{"compound": "wurtzite GaN", "space_group": "P63mc", "system": "As on N's site next to Mg on Ga's site, charge 0, spin 1/2, about C3v symmetry, nucleus: Ga with 4 N at 1.91 to 1.96 Å, 3.7 Å from the atom with the most spin, mean of 6 alike", "method": "HSE06", "e²qQ/h for ⁶⁹Ga [MHz]": -11.8, "electric field gradient asymmetry parameter": 0.61, "spin density integrated over the atom's Voronoi cell [electrons]": -0.001, "p-projected spin magnetization within the atom's PAW sphere [electrons]": -0.001}